First-principles data

SCAN gives tetragonal Fe7TlN2 (P4/mmm) a net spin moment of 1.92 μ_B/atom.
HSEsol gives cubic In2MnZnF6 (Fm-3m) a net spin moment of 0.50 μ_B/atom.
GGA-PBEsol predicts that NbMoRuCo3 (R3m) has a net spin moment of 0.17 μ_B/atom.
rev-vdW-DF2 gives FePS4 (C2/m) (on the lattice of FePSe4) a net spin moment of 0.16 μ_B/atom.
GGA-PBEsol gives tetragonal DyNb2Al4 (I4/mmm) a net spin moment of 0.70 μ_B/atom.
HSE predicts that hexagonal MnSe (P63/mmc) (magnetic ordering: 90° spiral) has a net spin moment of 0.00 μ_B/atom.
GGA-PBEsol predicts that CoNi2Zn (P4/mmm) has a net spin moment of 0.61 μ_B/atom.
r²SCAN predicts that Lu2CoCuO6 (R-3) (on the lattice of La2CoCuO6) (remark: doubtful) has a net spin moment of 0.20 μ_B/atom.